Relaxed structures from a DFT study of the gas-phase insertion IrH(CO)4 + SiCl2 → Ir(SiHCl2)(CO)4

They can include metastable forms and fragments. Learned potentials proposed many of the starting structures.

A free molecule (4 C, 2 Cl, 1 H, 1 Ir, 4 O and 1 Si atoms, singlet), relaxed in ωB97X-D3(BJ):
13
pbc="F F F"
Ir -0.051 0.6 0.176
C -0.349 2.474 0.765
O -0.518 3.543 1.101
C 1.332 0.219 1.486
O 2.146 -0.025 2.245
C -1.862 -0.021 0.546
O -2.912 -0.406 0.755
C 0.402 1.06 -1.657
O 0.671 1.308 -2.736
Cl 0.006 -3.001 0.975
Si 0.338 -1.65 -0.542
H 1.708 -1.922 -1.025
Cl -0.911 -2.18 -2.089

The reactants' complex (4 C, 2 Cl, 1 H, 1 Ir, 4 O and 1 Si atoms, singlet), relaxed in ωB97X-D3(BJ):
13
pbc="F F F"
Ir 0.3 -0.499 0.165
C -1.267 -1.437 -0.504
O -2.161 -2.053 -0.83
C 0.513 0.713 -1.411
O 0.622 1.405 -2.296
C 1.745 -1.834 -0.2
O 2.558 -2.6 -0.387
C 1.172 0.672 1.451
O 1.689 1.277 2.258
H -0.07 -1.32 1.511
Cl -2.695 1.285 -1.125
Si -1.79 1.307 0.822
Cl -0.616 3.085 0.547
